Relaxed structures from a DFT study of a vacancy of In next to interstitial H in InGaZnO4 (P2/m)

They can include metastable forms and reference structures, such as a clean host or a free molecule. Learned potentials proposed many of the starting structures, and made any amorphous part.

A periodic cell (Ga24HIn23O96Zn24, charge +1, net moment 1 μB), relaxed in HSE06:
168
Lattice="-6.6269 -7.6318 8.5523 -6.6422 7.5823 -8.6074 -3.3892 -9.5682 -8.6349" pbc="T T T"
O -9.98 -1.943 -14.935
O -6.708 -5.768 -12.804
O -9.997 -5.665 -12.753
O -8.349 -2.903 -12.821
O -10.007 -0.063 -12.808
O -11.701 -2.891 -12.723
O -8.291 2.823 -12.667
In -11.701 -4.814 -11.731
In -8.354 -4.793 -11.697
In -10.011 -1.971 -11.73
In -8.331 0.9 -11.686
O -11.664 -6.733 -10.715
O -6.706 -3.865 -10.696
O -8.365 -1.02 -10.706
O -8.389 -6.727 -10.619
O -10.021 -3.855 -10.592
Zn -11.671 -6.736 -8.736
Ga -8.399 -6.749 -8.674
Zn -5.035 -6.71 -8.698
Zn -13.314 -3.896 -8.668
Ga -10.016 -3.884 -8.654
Zn -6.695 -3.908 -8.727
Zn -8.369 -0.959 -8.748
Ga -6.713 -9.551 -8.63
Ga -14.998 -6.765 -8.629
Ga -11.661 -1.028 -8.608
Ga -5.026 -0.994 -8.631
Ga -6.659 1.852 -8.597
Zn -10.07 -9.637 -8.456
O -8.42 -4.874 -8.462
O -13.373 -7.711 -8.389
O -9.981 -7.715 -8.425
O -6.771 -7.678 -8.423
O -10.04 -2.002 -8.417
O -6.717 3.735 -8.386
O -11.598 -4.811 -8.307
O -4.992 -4.783 -8.273
O -6.645 -1.924 -8.349
O -8.262 0.95 -8.292
O -6.877 -9.649 -6.583
O -13.357 -9.634 -6.491
O -15.034 -6.769 -6.477
O -8.423 -6.768 -6.489
O -10.013 -3.889 -6.46
O -11.677 -1.047 -6.468
O -9.906 -9.591 -6.399
O -11.562 -6.706 -6.354
O -13.23 -3.853 -6.361
O -3.427 -3.866 -6.396
O -6.642 -3.827 -6.371
Ga -6.71 -1.95 -6.388
O -5.097 -1.043 -6.381
O -6.644 1.841 -6.421
O -9.925 1.919 -6.391
O -8.365 4.699 -6.444
O -4.995 -6.686 -6.328
O -8.269 -0.929 -6.343
O -4.917 4.774 -6.309
Ga -14.977 -10.544 -6.221
Ga -11.607 -4.815 -6.156
Zn -9.963 -1.949 -6.154
Zn -11.706 -10.585 -6.071
Zn -5.065 -10.513 -6.108
Zn -13.312 -7.688 -6.133
Ga -9.986 -7.675 -6.102
Zn -6.711 -7.675 -6.086
Ga -3.367 -7.643 -6.145
Ga -5.03 -4.801 -6.113
Ga -8.288 0.965 -6.118
Zn -6.639 3.8 -6.109
Zn -8.339 -4.833 -6.049
Zn -3.381 -1.936 -5.974
Ga -8.352 -10.539 -5.919
Zn -5.017 0.862 -5.932
O -6.787 -2.195 -4.308
O -8.288 1.151 -4.251
O -6.743 -13.345 -4.228
O -9.991 -7.736 -4.201
O -11.605 -4.81 -4.211
O -5.049 -4.818 -4.173
O -13.222 -1.971 -4.209
O -9.96 -13.36 -4.122
O -11.609 -10.522 -4.109
O -8.35 -10.533 -4.093
O -13.281 -7.663 -4.135
O -6.671 -7.701 -4.097
O -8.293 -4.857 -4.076
O -9.937 -1.946 -4.117
O -11.594 0.911 -4.096
O -3.32 -1.894 -3.981
H -9.168 -1.452 -3.803
O -5.028 0.826 -3.842
O -6.785 -1.078 -3.642
In -13.321 -9.584 -3.156
In -6.679 2.003 -3.236
In -11.652 -12.443 -3.132
In -8.335 -6.759 -3.077
In -11.652 -6.722 -3.12
In -5.008 -6.728 -3.087
In -13.266 -3.867 -3.092
In -3.334 -3.864 -3.08
In -9.916 1.803 -3.069
In -3.289 1.925 -3.069
In -8.342 -12.468 -3.008
In -10.014 -9.592 -2.998
In -6.665 -9.562 -2.988
In -9.935 -3.886 -3.025
In -11.576 -0.969 -2.999
In -6.7 -3.976 -2.905
In -4.753 -0.977 -2.666
O -11.668 -14.336 -2.129
O -10.012 -5.84 -2.084
O -3.365 -5.765 -2.068
O -5.03 -2.978 -2.078
O -11.616 -2.925 -2.08
O -8.339 -14.346 -1.958
O -6.69 -11.493 -2.048
O -11.674 -8.632 -1.995
O -8.361 -8.64 -2.035
O -13.286 -5.773 -1.99
O -10.011 -11.498 -1.946
O -4.993 -8.614 -1.946
O -6.662 -5.872 -1.903
O -8.328 -3.13 -1.886
O -1.659 -2.861 -1.936
O -10.087 0.039 -1.903
O -3.088 0.093 -1.924
O -4.998 -0.847 -0.373
Zn -9.992 -5.79 -0.11
Zn -3.342 -5.719 -0.072
Zn -11.615 -2.909 -0.09
Zn -5.005 -2.879 -0.059
Ga -9.972 -0.039 -0.052
Ga -10.022 -11.493 -0.001
Zn -8.34 -8.624 -0.045
Ga -6.668 -5.788 0.046
Ga -8.332 -2.946 -0.029
Ga -1.687 -2.868 -0.002
O -8.343 -1.038 0.148
O -8.405 -12.456 0.187
O -10.072 -9.607 0.174
O -11.695 -6.776 0.161
O -5.045 -6.739 0.207
O -6.686 -3.897 0.217
O -9.966 -15.261 0.273
O -6.622 -9.531 0.294
O -9.937 -3.875 0.347
O -3.295 -3.769 0.286
O -11.573 -0.974 0.321
O -1.734 -0.986 0.255
O -8.295 -6.686 0.352
O -8.344 -2.929 2.143
O -6.69 -5.776 2.151
O -4.925 -2.747 2.172
O -8.264 -8.605 2.287
O -9.953 -5.766 2.35
Ga -9.955 -3.862 2.43
Zn -8.323 -12.416 2.507
Ga -6.626 -9.553 2.46
Ga -8.3 -6.702 2.454
Zn -4.971 -6.689 2.546
Zn -6.633 -3.835 2.531
Ga -3.315 -3.796 2.477
O -8.268 -6.679 4.381
In -8.209 -8.597 5.457
In -6.601 -5.726 5.517
O -6.642 -7.636 6.531
Zn -6.631 -7.63 8.504

A periodic cell (Ga24HIn23O96Zn24, charge +2, net moment 2 μB), relaxed in HSE06:
168
Lattice="-6.6269 -7.6318 8.5523 -6.6422 7.5823 -8.6074 -3.3892 -9.5682 -8.6349" pbc="T T T"
O -9.978 -1.928 -14.937
Ga -8.378 -2.92 -14.741
O -6.702 -5.764 -12.805
O -8.363 -2.905 -12.815
O -10.014 -0.053 -12.803
O -10.004 -5.699 -12.738
O -11.693 -2.891 -12.716
O -8.303 2.816 -12.661
In -11.683 -4.809 -11.719
In -8.364 -4.812 -11.701
In -10.019 -1.964 -11.721
In -8.341 0.9 -11.676
O -11.681 -6.758 -10.734
O -6.712 -3.864 -10.721
O -8.363 -1.026 -10.709
O -8.389 -6.73 -10.598
O -10.014 -3.856 -10.582
Zn -11.672 -6.749 -8.757
Zn -6.706 -3.898 -8.779
Zn -8.378 -0.966 -8.767
Ga -8.391 -6.742 -8.657
Zn -5.045 -6.686 -8.682
Zn -13.321 -3.902 -8.671
Ga -6.698 -9.545 -8.616
Ga -10.018 -3.889 -8.643
Ga -6.656 1.843 -8.581
Ga -13.339 -9.622 -8.479
Zn -10.047 -9.646 -8.485
O -13.383 -7.736 -8.408
O -9.98 -7.714 -8.405
O -6.763 -7.67 -8.406
O -8.4 -4.854 -8.435
O -10.041 -1.998 -8.407
O -6.619 -1.914 -8.367
O -6.712 3.731 -8.399
O -11.601 -4.826 -8.324
O -8.268 0.928 -8.271
O -5.035 -4.745 -8.235
O -6.856 -9.637 -6.564
O -13.353 -9.643 -6.467
O -15.034 -6.768 -6.494
O -8.419 -6.748 -6.49
O -10.03 -3.899 -6.472
O -8.354 4.707 -6.456
O -9.904 -9.594 -6.409
O -11.576 -6.711 -6.358
O -13.244 -3.864 -6.383
O -3.42 -3.858 -6.403
Ga -6.684 -1.915 -6.447
O -11.682 -1.052 -6.447
O -6.641 1.842 -6.45
O -9.929 1.926 -6.382
O -4.991 -6.655 -6.321
O -8.249 -0.961 -6.296
O -4.931 4.78 -6.295
Ga -11.622 -4.822 -6.165
O -6.648 -3.737 -6.201
Zn -9.968 -1.962 -6.162
O -5.114 -1.049 -6.221
Zn -11.666 -10.594 -6.051
Zn -5.059 -10.507 -6.101
Zn -13.319 -7.663 -6.112
Ga -9.983 -7.672 -6.127
Zn -6.706 -7.659 -6.081
Ga -3.374 -7.627 -6.137
Ga -5.036 -4.766 -6.091
Ga -8.284 0.958 -6.148
Zn -6.644 3.791 -6.093
Zn -8.341 -4.812 -6.047
Zn -3.38 -1.928 -5.96
Ga -8.34 -10.532 -5.932
Zn -5.006 0.874 -5.929
O -6.74 -13.308 -4.253
O -8.283 1.137 -4.286
O -9.984 -7.727 -4.22
O -11.627 -4.811 -4.217
O -5.059 -4.788 -4.159
O -13.255 -1.994 -4.233
O -9.948 -13.363 -4.118
O -11.606 -10.526 -4.11
O -8.347 -10.532 -4.1
O -13.298 -7.666 -4.138
O -6.672 -7.688 -4.092
O -8.298 -4.825 -4.071
O -9.938 -1.96 -4.115
O -11.557 0.891 -4.089
O -3.303 -1.895 -3.968
H -9.072 -1.561 -3.883
O -4.995 0.855 -3.872
O -7.32 -1.573 -3.58
In -13.329 -9.591 -3.18
In -11.655 -6.724 -3.15
In -9.903 1.901 -3.213
In -6.675 1.947 -3.216
In -11.648 -12.445 -3.136
In -8.332 -6.745 -3.072
In -5.019 -6.708 -3.082
In -13.287 -3.887 -3.076
In -3.341 -3.858 -3.066
In -11.626 -1.028 -3.134
In -3.283 1.932 -3.067
In -8.348 -12.453 -2.995
In -10.001 -9.587 -3.027
In -6.666 -9.556 -2.995
In -9.963 -3.906 -3.018
In -6.728 -3.92 -2.921
In -4.736 -0.954 -2.68
O -6.889 -0.72 -2.696
O -11.659 -14.327 -2.118
O -6.688 -11.493 -2.051
O -10.031 -5.859 -2.085
O -3.368 -5.762 -2.058
O -5.048 -2.964 -2.1
O -11.632 -2.907 -2.096
O -8.302 -14.378 -1.981
O -11.675 -8.636 -2.044
O -8.364 -8.637 -2.035
O -13.288 -5.793 -1.978
O -10.024 -11.489 -1.938
O -4.997 -8.607 -1.944
O -6.662 -5.839 -1.913
O -1.658 -2.859 -1.929
O -10.079 0.043 -1.852
O -3.076 0.106 -1.915
O -8.38 -3.222 -1.827
O -4.957 -0.855 -0.323
Ga -11.639 -8.62 -0.169
Zn -9.992 -5.792 -0.106
Zn -3.345 -5.719 -0.069
Zn -11.625 -2.905 -0.101
Zn -5.004 -2.868 -0.072
Ga -8.364 -14.348 -0.031
Ga -10.038 -11.484 0.013
Zn -8.345 -8.613 -0.046
Ga -5.023 -8.609 -0.007
Ga -6.667 -5.777 0.03
Ga -8.341 -2.97 0.01
Ga -1.678 -2.863 0.005
O -8.345 -1.038 0.12
O -8.422 -12.462 0.158
O -10.093 -9.591 0.188
O -11.691 -6.804 0.178
O -5.049 -6.74 0.215
O -6.675 -3.892 0.236
O -1.715 -0.978 0.25
O -9.975 -15.252 0.258
O -6.623 -9.531 0.298
O -8.288 -6.675 0.345
O -3.293 -3.767 0.287
O -11.567 -0.966 0.319
O -9.969 -3.879 0.371
O -8.347 -2.926 2.131
O -6.685 -5.775 2.164
O -4.924 -2.741 2.171
O -8.272 -8.598 2.272
O -9.939 -5.764 2.347
Ga -6.643 -9.561 2.427
Ga -9.965 -3.864 2.433
Ga -3.314 -3.779 2.438
Zn -8.329 -12.417 2.515
Ga -8.293 -6.699 2.458
Zn -4.973 -6.689 2.519
Zn -6.621 -3.834 2.527
O -8.247 -6.68 4.391
In -8.211 -8.594 5.476
In -6.598 -5.725 5.519
O -6.585 -7.648 6.516
Zn -6.629 -7.621 8.499

A periodic cell (Ga24HIn23O96Zn24, charge +1, net moment 1 μB), relaxed in HSE06:
168
Lattice="-6.6269 -7.6318 8.5523 -6.6422 7.5823 -8.6074 -3.3892 -9.5682 -8.6349" pbc="T T T"
O -9.986 -1.926 -14.935
O -6.708 -5.769 -12.808
O -8.372 -2.915 -12.834
O -10.019 -0.054 -12.804
O -10.003 -5.708 -12.738
O -11.698 -2.907 -12.715
O -8.296 2.828 -12.662
In -11.695 -4.837 -11.721
In -8.367 -4.812 -11.711
In -10.019 -1.973 -11.734
In -8.334 0.901 -11.692
O -11.66 -6.761 -10.706
O -6.71 -3.854 -10.739
O -8.353 -1.031 -10.731
O -8.386 -6.727 -10.593
O -10.015 -3.862 -10.586
Zn -6.702 -3.892 -8.799
Zn -8.374 -0.968 -8.788
Zn -11.669 -6.745 -8.734
Ga -8.383 -6.739 -8.657
Zn -5.041 -6.681 -8.687
Zn -13.321 -3.895 -8.669
Ga -6.696 -9.548 -8.613
Ga -10.013 -3.883 -8.649
Ga -11.663 -1.027 -8.608
Ga -6.657 1.837 -8.59
Zn -10.055 -9.652 -8.488
O -13.38 -7.709 -8.379
O -9.969 -7.715 -8.387
O -6.757 -7.672 -8.406
O -8.393 -4.848 -8.441
O -10.031 -1.996 -8.418
O -6.61 -1.911 -8.37
O -6.722 3.722 -8.393
O -11.599 -4.814 -8.317
O -8.263 0.918 -8.286
O -5.036 -4.739 -8.24
O -6.853 -9.635 -6.559
O -13.367 -9.635 -6.481
O -15.044 -6.754 -6.482
O -8.408 -6.739 -6.49
O -10.021 -3.891 -6.477
O -11.675 -1.048 -6.478
O -6.638 1.834 -6.461
O -9.891 -9.594 -6.408
O -11.563 -6.702 -6.357
O -13.236 -3.85 -6.373
O -3.426 -3.85 -6.4
Ga -6.681 -1.909 -6.449
O -9.93 1.917 -6.415
O -8.364 4.691 -6.441
O -4.996 -6.646 -6.316
O -8.245 -0.958 -6.294
O -4.934 4.77 -6.297
Ga -14.991 -10.545 -6.232
Zn -13.319 -7.681 -6.16
Ga -11.615 -4.814 -6.168
O -6.647 -3.732 -6.198
O -5.118 -1.053 -6.172
Zn -11.697 -10.585 -6.116
Zn -5.057 -10.517 -6.1
Ga -9.974 -7.672 -6.144
Zn -6.702 -7.659 -6.077
Ga -3.377 -7.625 -6.141
Ga -5.037 -4.76 -6.084
Zn -9.966 -1.956 -6.143
Ga -8.286 0.96 -6.14
Zn -6.646 3.782 -6.091
Zn -8.338 -4.805 -6.044
Zn -3.379 -1.924 -5.957
Ga -8.336 -10.539 -5.937
Zn -5.009 0.871 -5.924
O -8.29 1.171 -4.294
O -6.739 -13.357 -4.219
O -13.296 -7.656 -4.165
O -9.975 -7.725 -4.232
O -11.62 -4.805 -4.221
O -5.057 -4.787 -4.152
O -13.218 -1.97 -4.211
O -9.952 -13.36 -4.125
O -11.603 -10.53 -4.149
O -8.337 -10.541 -4.104
O -6.669 -7.692 -4.088
O -8.295 -4.823 -4.069
O -9.952 -1.977 -4.117
O -11.59 0.909 -4.099
O -3.289 -1.895 -3.964
O -4.989 0.863 -3.87
H -9.113 -1.551 -3.846
O -7.328 -1.555 -3.544
In -11.647 -12.44 -3.157
In -13.331 -9.592 -3.236
In -11.655 -6.72 -3.175
In -6.683 1.937 -3.213
In -10 -9.593 -3.059
In -8.331 -6.745 -3.073
In -5.015 -6.71 -3.074
In -13.274 -3.868 -3.081
In -3.331 -3.857 -3.056
In -9.907 1.788 -3.077
In -3.281 1.933 -3.06
In -8.341 -12.469 -3.002
In -6.663 -9.563 -2.99
In -9.963 -3.896 -3.013
In -11.562 -0.974 -3.004
In -6.726 -3.916 -2.917
In -4.726 -0.953 -2.686
O -6.866 -0.697 -2.68
O -11.662 -14.315 -2.12
O -11.676 -8.641 -2.076
O -10.034 -5.863 -2.092
O -3.359 -5.766 -2.061
O -5.044 -2.961 -2.102
O -11.632 -2.925 -2.072
O -8.337 -14.346 -1.956
O -6.687 -11.497 -2.049
O -8.37 -8.642 -2.043
O -13.282 -5.792 -1.988
O -10.026 -11.481 -1.946
O -4.992 -8.613 -1.947
O -6.663 -5.838 -1.914
O -1.653 -2.858 -1.929
O -10.099 0.043 -1.892
O -3.077 0.104 -1.911
O -8.374 -3.236 -1.817
O -4.956 -0.858 -0.311
Ga -11.64 -8.621 -0.212
Zn -8.342 -8.617 -0.052
Zn -9.993 -5.794 -0.113
Zn -3.343 -5.72 -0.062
Zn -11.629 -2.912 -0.083
Zn -4.997 -2.869 -0.068
Ga -8.364 -14.339 -0.022
Ga -10.04 -11.477 0.003
Ga -6.667 -5.778 0.033
Ga -8.341 -2.963 0.018
Ga -1.684 -2.87 0.005
Ga -9.975 -0.041 -0.048
O -8.425 -12.444 0.177
O -10.101 -9.583 0.19
O -11.692 -6.816 0.168
O -5.05 -6.739 0.195
O -6.67 -3.89 0.238
O -8.347 -1.044 0.178
O -9.979 -15.245 0.275
O -6.626 -9.529 0.286
O -8.29 -6.68 0.337
O -3.293 -3.768 0.27
O -11.578 -0.976 0.33
O -1.721 -0.988 0.263
O -9.966 -3.887 0.37
O -6.688 -5.781 2.149
O -8.348 -2.946 2.139
O -4.911 -2.753 2.184
O -8.264 -8.6 2.279
O -9.944 -5.773 2.337
Ga -9.969 -3.871 2.43
Zn -8.328 -12.406 2.512
Ga -6.628 -9.55 2.461
Ga -8.295 -6.7 2.458
Zn -4.972 -6.69 2.543
Zn -6.62 -3.839 2.525
Ga -3.313 -3.802 2.488
O -8.256 -6.672 4.387
In -8.193 -8.589 5.47
In -6.594 -5.723 5.521
O -6.627 -7.631 6.535
Zn -6.631 -7.619 8.507

A periodic cell (Ga24HIn23O96Zn24, charge +2, net moment 2 μB), relaxed in HSE06:
168
Lattice="-6.6269 -7.6318 8.5523 -6.6422 7.5823 -8.6074 -3.3892 -9.5682 -8.6349" pbc="T T T"
O -9.98 -1.939 -14.96
O -8.36 -2.915 -12.865
O -6.708 -5.783 -12.822
O -9.998 -5.662 -12.768
O -10.006 -0.066 -12.825
O -11.7 -2.901 -12.738
O -8.283 2.816 -12.673
In -10.01 -1.981 -11.762
In -11.7 -4.813 -11.733
In -8.35 -4.791 -11.731
In -8.325 0.894 -11.713
O -6.697 -3.844 -10.758
O -8.342 -1.038 -10.759
O -11.665 -6.731 -10.713
O -8.371 -6.707 -10.621
O -10.005 -3.856 -10.602
Zn -6.695 -3.899 -8.822
Zn -8.366 -0.972 -8.827
Zn -11.665 -6.74 -8.736
Ga -8.376 -6.738 -8.669
Zn -5.038 -6.684 -8.698
Zn -13.318 -3.898 -8.672
Ga -10.003 -3.888 -8.665
Ga -6.687 -9.55 -8.634
Ga -15.003 -6.761 -8.634
Ga -11.655 -1.034 -8.614
Ga -6.653 1.821 -8.6
Zn -10.031 -9.648 -8.456
O -8.382 -4.851 -8.458
O -13.373 -7.718 -8.402
O -9.96 -7.714 -8.422
O -6.756 -7.676 -8.433
O -10.01 -1.998 -8.418
O -6.602 -1.909 -8.375
O -6.718 3.704 -8.397
O -11.59 -4.809 -8.328
O -8.252 0.896 -8.274
O -5.039 -4.743 -8.243
O -6.862 -9.647 -6.595
O -13.355 -9.645 -6.51
O -15.036 -6.764 -6.501
O -8.401 -6.748 -6.507
O -10.006 -3.905 -6.489
Ga -6.669 -1.921 -6.472
O -11.67 -1.053 -6.494
O -8.371 4.681 -6.47
O -9.879 -9.599 -6.417
O -11.553 -6.707 -6.378
O -13.229 -3.858 -6.383
O -3.424 -3.869 -6.4
O -6.628 1.827 -6.442
O -9.911 1.913 -6.411
Ga -14.981 -10.553 -6.261
O -4.997 -6.658 -6.324
O -4.917 4.76 -6.333
Zn -13.31 -7.689 -6.183
Ga -9.967 -7.673 -6.15
Ga -3.372 -7.635 -6.164
Ga -11.605 -4.818 -6.184
O -6.641 -3.739 -6.181
Zn -9.959 -1.966 -6.198
O -8.224 -0.97 -6.221
Zn -11.693 -10.606 -6.138
Zn -5.056 -10.525 -6.124
Zn -6.699 -7.673 -6.088
Zn -8.327 -4.816 -6.053
Ga -5.036 -4.775 -6.09
O -5.129 -1.082 -6.066
Ga -8.271 0.954 -6.125
Zn -6.64 3.786 -6.125
Zn -3.371 -1.941 -5.974
Ga -8.329 -10.551 -5.938
Zn -5.018 0.84 -5.928
O -8.261 1.163 -4.264
O -6.739 -13.353 -4.229
O -11.595 -10.544 -4.174
O -13.286 -7.658 -4.189
O -9.974 -7.739 -4.245
O -11.606 -4.812 -4.234
O -13.196 -1.981 -4.219
O -9.985 -1.997 -4.158
O -9.943 -13.363 -4.132
O -8.33 -10.553 -4.112
O -6.667 -7.711 -4.098
O -8.29 -4.858 -4.072
O -5.05 -4.818 -4.145
O -11.579 0.904 -4.105
O -3.238 -1.923 -3.975
H -9.205 -1.488 -3.922
O -5.076 0.779 -3.785
O -7.231 -1.26 -3.428
In -13.32 -9.593 -3.273
In -11.641 -12.446 -3.169
In -11.65 -6.724 -3.196
In -6.672 2.034 -3.21
In -9.997 -9.611 -3.079
In -8.34 -6.785 -3.085
In -4.997 -6.749 -3.087
In -13.262 -3.88 -3.09
In -3.32 -3.874 -3.069
In -9.909 1.804 -3.082
In -3.274 1.932 -3.064
In -8.34 -12.472 -2.997
In -6.66 -9.57 -2.989
In -9.953 -3.912 -3.024
In -11.562 -0.979 -3.005
In -6.715 -4.044 -2.89
In -4.643 -0.963 -2.712
O -7.452 -0.613 -2.449
O -5.107 -2.909 -2.174
O -11.656 -14.315 -2.131
O -6.687 -11.497 -2.053
O -11.671 -8.647 -2.106
O -10.027 -5.874 -2.1
O -3.354 -5.773 -2.071
O -11.614 -2.937 -2.081
O -8.331 -14.354 -1.963
O -8.378 -8.664 -2.044
O -4.976 -8.63 -1.953
O -13.272 -5.808 -1.995
O -10.029 -11.485 -1.95
O -6.663 -5.91 -1.901
O -8.336 -3.179 -1.885
O -1.643 -2.871 -1.939
O -10.055 0.022 -1.918
O -3.027 0.11 -1.927
O -4.961 -0.852 -0.405
Ga -11.634 -8.631 -0.257
Zn -8.343 -8.631 -0.052
Zn -9.996 -5.819 -0.124
Zn -3.33 -5.732 -0.068
Zn -11.618 -2.928 -0.093
Zn -5.001 -2.871 -0.094
Ga -9.963 -0.049 -0.058
Ga -10.041 -11.487 0
Ga -8.327 -2.977 -0.017
Ga -1.684 -2.883 -0.008
Ga -6.661 -5.805 0.053
O -8.423 -12.448 0.165
O -10.113 -9.588 0.204
O -11.692 -6.841 0.182
O -5.034 -6.747 0.197
O -6.663 -3.909 0.178
O -3.306 -3.774 0.225
O -8.325 -1.057 0.162
O -1.719 -0.998 0.247
O -9.978 -15.249 0.265
O -6.62 -9.532 0.275
O -8.297 -6.694 0.348
O -9.941 -3.907 0.335
O -11.567 -0.984 0.301
O -6.684 -5.784 2.137
O -8.337 -2.968 2.115
O -4.913 -2.759 2.152
O -8.257 -8.613 2.276
Ga -8.298 -6.711 2.45
O -9.964 -5.792 2.357
Ga -9.96 -3.887 2.413
Zn -8.32 -12.416 2.501
Ga -6.619 -9.559 2.451
Zn -4.962 -6.698 2.537
Zn -6.614 -3.846 2.525
Ga -3.315 -3.807 2.484
O -8.256 -6.676 4.377
In -8.155 -8.599 5.454
In -6.589 -5.725 5.513
O -6.61 -7.63 6.529
Zn -6.629 -7.625 8.503

A periodic cell (Ga24HIn23O96Zn24), relaxed in HSE06:
168
Lattice="-6.6269 -7.6318 8.5523 -6.6422 7.5823 -8.6074 -3.3892 -9.5682 -8.6349" pbc="T T T"
O -9.986 -1.945 -14.931
Ga -8.355 -2.908 -14.758
O -6.704 -5.754 -12.799
O -9.997 -5.665 -12.75
O -8.35 -2.9 -12.804
O -10.007 -0.067 -12.802
O -11.695 -2.893 -12.716
O -8.291 2.817 -12.669
In -11.696 -4.824 -11.73
In -8.356 -4.8 -11.682
In -10.011 -1.969 -11.712
In -6.695 -1.955 -11.672
In -8.332 0.897 -11.671
O -11.653 -6.75 -10.723
O -6.711 -3.872 -10.668
O -8.366 -1.019 -10.679
O -8.402 -6.736 -10.614
O -10.025 -3.858 -10.583
Ga -8.405 -6.757 -8.676
Zn -11.667 -6.742 -8.747
Zn -5.041 -6.723 -8.695
Zn -13.31 -3.898 -8.671
Zn -6.695 -3.886 -8.68
Zn -8.341 -0.973 -8.702
Ga -14.996 -6.768 -8.637
Ga -10.015 -3.884 -8.643
Ga -11.653 -1.026 -8.609
Ga -5.033 -0.993 -8.576
Ga -6.66 1.866 -8.592
Zn -10.079 -9.647 -8.465
O -8.424 -4.881 -8.453
O -13.371 -7.707 -8.383
O -9.988 -7.72 -8.408
O -6.778 -7.697 -8.441
O -10.039 -2.003 -8.418
O -6.72 3.756 -8.397
O -11.598 -4.819 -8.306
O -4.984 -4.795 -8.284
O -6.641 -1.926 -8.295
O -8.265 0.959 -8.3
O -6.874 -9.649 -6.573
O -13.363 -9.63 -6.482
O -15.037 -6.773 -6.472
O -8.421 -6.775 -6.49
O -10.018 -3.883 -6.458
O -11.663 -1.047 -6.463
O -6.65 1.863 -6.453
O -9.918 -9.591 -6.389
O -13.229 -3.852 -6.361
O -3.421 -3.87 -6.415
O -6.633 -3.837 -6.385
O -5.06 -1.008 -6.434
O -8.261 -0.915 -6.354
O -9.939 1.928 -6.412
O -8.366 4.712 -6.443
O -11.565 -6.706 -6.342
O -4.995 -6.699 -6.345
O -4.921 4.783 -6.295
Ga -11.607 -4.816 -6.152
Ga -6.678 -1.933 -6.233
Zn -11.709 -10.576 -6.052
Zn -5.076 -10.504 -6.104
Zn -13.313 -7.686 -6.119
Ga -9.987 -7.677 -6.098
Zn -6.712 -7.684 -6.087
Ga -3.367 -7.647 -6.138
Zn -8.333 -4.831 -6.059
Ga -5.027 -4.809 -6.121
Zn -9.941 -1.941 -6.128
Ga -8.294 0.975 -6.146
Zn -6.644 3.813 -6.105
Zn -3.368 -1.932 -5.997
Zn -5 0.9 -5.973
Ga -8.356 -10.536 -5.926
O -6.685 -2.213 -4.317
O -8.306 1.198 -4.294
O -6.742 -13.342 -4.23
O -9.994 -7.737 -4.193
O -11.613 -4.813 -4.208
O -5.028 -4.837 -4.197
O -13.226 -1.965 -4.214
O -9.969 -13.36 -4.122
O -11.616 -10.518 -4.088
O -8.355 -10.528 -4.094
O -13.283 -7.67 -4.119
O -6.668 -7.7 -4.097
O -8.314 -4.871 -4.094
O -9.892 -1.937 -4.095
O -11.595 0.911 -4.102
O -3.316 -1.904 -4.018
O -4.987 0.918 -3.944
H -9.084 -1.494 -3.783
O -6.844 -1.095 -3.4
In -6.676 1.97 -3.276
In -11.657 -12.444 -3.116
In -11.653 -6.729 -3.101
In -8.326 -6.743 -3.071
In -5.015 -6.711 -3.085
In -13.27 -3.863 -3.097
In -3.34 -3.865 -3.09
In -9.914 1.802 -3.077
In -3.298 1.92 -3.077
In -8.344 -12.466 -3.02
In -10.016 -9.584 -2.98
In -6.665 -9.561 -2.995
In -9.939 -3.892 -3.033
In -6.713 -3.892 -2.983
In -11.57 -0.969 -3.012
In -4.852 -0.994 -2.802
O -11.673 -14.351 -2.129
O -6.689 -11.496 -2.051
O -10.017 -5.844 -2.081
O -3.36 -5.769 -2.067
O -4.998 -3.011 -2.079
O -11.62 -2.918 -2.09
O -8.34 -14.345 -1.966
O -11.677 -8.634 -1.965
O -8.351 -8.633 -2.035
O -13.289 -5.764 -1.988
O -3.174 0.054 -1.968
O -10.006 -11.502 -1.946
O -4.997 -8.609 -1.947
O -6.656 -5.826 -1.931
O -8.351 -3.207 -1.859
O -1.659 -2.861 -1.947
O -10.117 0.058 -1.894
O -5.014 -0.869 -0.321
Zn -9.983 -5.772 -0.106
Zn -3.347 -5.711 -0.076
Zn -11.617 -2.898 -0.099
Zn -5.004 -2.874 -0.09
Ga -10.017 -11.497 0.001
Zn -8.33 -8.618 -0.046
Ga -6.665 -5.766 0.01
Ga -8.334 -2.943 -0.029
Ga -1.693 -2.857 -0.014
Ga -9.98 -0.036 -0.048
Ga -3.357 -0.002 -0.033
O -8.358 -1.036 0.146
O -8.397 -12.462 0.185
O -10.056 -9.611 0.163
O -11.691 -6.755 0.15
O -5.053 -6.736 0.196
O -6.684 -3.885 0.245
O -1.749 -0.975 0.23
O -9.96 -15.265 0.267
O -6.61 -9.534 0.294
O -8.28 -6.675 0.33
O -3.292 -3.761 0.291
O -11.581 -0.969 0.328
O -9.95 -3.856 0.36
O -6.683 -5.772 2.152
O -8.343 -2.913 2.152
O -4.924 -2.748 2.191
O -8.25 -8.594 2.267
O -9.922 -5.743 2.316
Ga -8.286 -6.693 2.446
Ga -9.951 -3.845 2.435
Zn -8.322 -12.418 2.507
Ga -6.617 -9.549 2.457
Zn -4.972 -6.684 2.537
Zn -6.631 -3.83 2.521
Ga -3.317 -3.788 2.469
O -8.266 -6.68 4.375
In -8.238 -8.597 5.456
In -6.604 -5.73 5.508
O -6.654 -7.641 6.521
Zn -6.637 -7.631 8.494
